Simulation summary

ωB97X-D3(BJ) run on transition state for the oxidative addition reaction RhCl(PF3) + PH3 → RhH(PH2)Cl(PF3) in the gas phase, via the spin-triplet route finished: distance between the P and H atoms of the bond being broken = 2.08 angstrom, MBO(P–H) for the breaking bond = 0.21, Rh-P distance (forming bond) = 2.18 angstrom, Mayer's bond order for the nascent rhodium-phosphorus bond = 1.17, Rh-H distance (forming bond) = 1.57 angstrom, Mayer's bond order for the nascent rhodium-hydrogen bond = 0.71